When the (In_Hf + Cu_i) complex in monoclinic HfO2 (charge -1, spin 1/2, about C1 symmetry, nucleus: O with 4 Hf at 2.09 to 2.30 Å and 1 Cu at 2.27 Å, 2.27 Å from the atom with the most spin) is calculated with r2SCAN on HSE06 geometries (remark: this charge is never the stable one; in a test radical the isotropic part was over 25% off the all-electron value), the a_iso(¹⁷O) is -54.0 MHz and the anisotropic ¹⁷O hyperfine coupling constant b (A∥ = a + 2b) is -9.87 MHz.
When Mn on Al's site in alpha-Al2O3 (R-3c) (charge +1, spin 3/2, about C3 symmetry, nucleus: O with 1 Mn at 1.87 Å and 3 Al at 1.88 to 2.02 Å, 1.87 Å from the atom with the most spin, mean of 3 alike) is calculated with r2SCAN on HSE06 geometries (remark: in a test radical the isotropic part was over 25% off the all-electron value), the a_iso(¹⁷O) is -2.20 MHz and the anisotropic ¹⁷O hyperfine coupling constant b (A∥ = a + 2b) is 3.25 MHz.